Within HSE06, as a correction to r²SCAN+rVV10, the (001) surface plane of Ti2Pb3O7 (#139) (remark: the crystal distorts in a learned potential) is found to have an E_vac − E_VBM (HSE06) of 5.05 eV and an EA (HSE06) of 2.43 eV.
Within HSE06, as a correction to r²SCAN+rVV10, the (100) surface plane of Y3Si6N11 (#100) is found to have an E_vac − E_VBM (HSE06) of 5.63 eV and an EA (HSE06) of 1.33 eV.
The (100) surface plane of Bi2O5Te (#39) was studied in HSE06, as a correction to r²SCAN+rVV10, where its E_vac − E_VBM (HSE06) equals 5.87 eV and its EA (HSE06, most stable surface) equals 2.72 eV.
The (100) surface of Ca2GeO4 (Fd-3m) was studied in HSE06, as a correction to r²SCAN+rVV10, where its E_vac − E_VBM (HSE06) equals 7.47 eV and its EA (HSE06, most stable surface) equals 3.27 eV.
The (001) surface plane of NaCsTe (#129) was studied in HSE06, as a correction to r²SCAN, where its E_vac − E_VBM (HSE06) equals 3.29 eV and its EA (HSE06) equals 0.36 eV.
The (10-14) surface plane of layered CrLiO2 was studied in HSE06, as a correction to r²SCAN+rVV10, where its E_vac − E_VBM (HSE06) equals 5.64 eV and its EA (HSE06) equals 0.65 eV.
The (11-20) surface plane of delafossite CuNdO2 was studied in HSE06, as a correction to r²SCAN (remark: 4f levels left out), where its E_vac − E_VBM (HSE06) equals 4.85 eV and its EA (HSE06) equals 1.07 eV.
Within HSE06, as a correction to r²SCAN+rVV10, the (010) surface plane of BaBeAsO4F (#9) is found to have an E_vac − E_VBM (HSE06) of 8.70 eV and an EA (HSE06) of 2.00 eV.
The (010) surface plane of CdTbNaTe3 (#63) was studied in HSE06, as a correction to r²SCAN+rVV10 (remark: 4f levels left out), where its E_vac − E_VBM (HSE06) equals 4.60 eV and its EA (HSE06) equals 2.54 eV.
Within HSE06, as a correction to r²SCAN+rVV10, the (01-12) surface plane of SnCdF6 (#148) is found to have an E_vac − E_VBM (HSE06) of 11.63 eV and an EA (HSE06, most stable surface) of 5.36 eV.
Within HSE06, as a correction to r²SCAN, the (001) surface of Ca3Al3N5 (P-1) (atoms: as cut) is found to have an E_vac − E_VBM (HSE06) of 6.39 eV and an EA (HSE06) of 2.56 eV.
Within HSE06, as a correction to r²SCAN+rVV10, the (100) surface of MnCr2O4 (Fd-3m) is found to have an E_vac − E_VBM (HSE06) of 5.27 eV and an EA (HSE06, most stable surface) of 1.46 eV.